DFT results

HSE06 predicts that a neutral nitrogen monovacancy (V_N) (site 1 of 3) in Ga₂AlN₃ [Cc, #9] (36-atom cell, chemical potentials of the pure elements) (remark: doubtful: it includes the strain energy of another functional's geometry) has a formation energy of 5.3 eV.